DFT results

With r²SCAN, we obtain for NaInSe2 (R-3m) (species: Se) a mean energy to give off all its Se as a solid of 1.77 eV per Se atom and a releasable Se content by mass of 53.4 %.